[r²SCAN] CoMg2LaSr (P4/mmm): G = 23.2 GPa, Young's modulus = 56.9 GPa, Poisson's ratio σ = 0.22, volumetric mass density = 3.92 g/cm3, K = 33.1 GPa, A^U = 0.90
[r²SCAN] AlZnMg14 (P-6m2): G = 23.1 GPa, Young's modulus = 58.9 GPa, Poisson's ratio σ = 0.27, volumetric mass density = 2.10 g/cm3, K = 43.0 GPa, A^U = 0.10
[r²SCAN] Co4Sr3Si4 (I-43m): G = 53.2 GPa, Young's modulus = 128 GPa, Poisson's ratio σ = 0.20, volumetric mass density = 5.15 g/cm3, K = 71.7 GPa, A^U = 0.11
[r²SCAN] Nb2Ru3Ge2 (R3m): G = 94.5 GPa, Young's modulus = 249 GPa, Poisson's ratio σ = 0.31, volumetric mass density = 9.49 g/cm3, K = 224 GPa, A^U = 0.06
[r²SCAN] Pd3Zr2 (Cmcm): G = 42.9 GPa, Young's modulus = 118 GPa, Poisson's ratio σ = 0.37, volumetric mass density = 9.37 g/cm3, K = 151 GPa, A^U = 0.70
[r²SCAN] GaZn5Mn2 (Pbam): G = 58.5 GPa, Young's modulus = 145 GPa, Poisson's ratio σ = 0.24, volumetric mass density = 7.51 g/cm3, K = 92.4 GPa, A^U = 0.15
[r²SCAN] AlLiCs2H6 (P-3m1): G = 13.4 GPa, Young's modulus = 32.7 GPa, Poisson's ratio σ = 0.22, volumetric mass density = 3.13 g/cm3, K = 19.5 GPa, A^U = 1.3
[r2SCAN+rVV10] La3SiSb (Cmmm): G = 31.1 GPa, Young's modulus = 79.0 GPa, Poisson's ratio σ = 0.27, volumetric mass density = 6.12 g/cm3, K = 56.7 GPa, A^U = 0.16
[r²SCAN] Sn4AuCo2 (R-3m): G = 48.9 GPa, Young's modulus = 128 GPa, Poisson's ratio σ = 0.31, volumetric mass density = 9.70 g/cm3, K = 112 GPa, A^U = 0.30
[r²SCAN] Pd8SbAs2 (C2/m): G = 32.4 GPa, Young's modulus = 90.5 GPa, Poisson's ratio σ = 0.40, volumetric mass density = 10.7 g/cm3, K = 146 GPa, A^U = 1.0
[r²SCAN] Sn5Pt5Zr4Sc (R3m): G = 59.7 GPa, Young's modulus = 157 GPa, Poisson's ratio σ = 0.31, volumetric mass density = 10.1 g/cm3, K = 140 GPa, A^U = 0.03
[r2SCAN+rVV10] Mg2La2Sb3 (C2/m): G = 27.3 GPa, Young's modulus = 69.6 GPa, Poisson's ratio σ = 0.28, volumetric mass density = 5.54 g/cm3, K = 51.7 GPa, A^U = 0.29